{"formula": "Na2Pt2P2SO7", "sg": "Cm", "xc": "DFT-PBEsol", "remark": "doubtful: the cell and its end members may not have kept one structure", "energy of mixing from NaPtPS4 and NaPtPO4 in the I4/mcm structure [meV/atom]": 10.61}
{"formula": "NaPtPS2O2", "sg": "Ima2", "xc": "WC", "remark": "doubtful: the cell and its end members may not have kept one structure", "energy of mixing from NaPtPS4 and NaPtPO4 in the I4/mcm structure [meV/atom]": 40.96}